Calculated properties

LAK ΔSCF on r2SCAN geometries gives a Ga atom (with a share of the trapped electrons; neighbours O at 1.81, 1.84, 1.84 and 1.93 Å; nearest metal In at 3.00 Å; 2.29 Å from the defect) at an O vacancy (charge 0; the missing O was bonded to 1 In, 1 Ga and 2 Zn; nearest metals In at 1.6 Å, Zn at 1.8 Å, Ga at 2.3 Å, Zn at 2.8 Å and Ga at 3.4 Å) in a-InGaZnO4 (cooling rate 270 K/ps) (remark: not checked against measurements; a learned potential made the glass) a core-electron binding energy shift ΔCEBE of Ga 2p from the Ga mean in the defect-free film of -0.01 eV.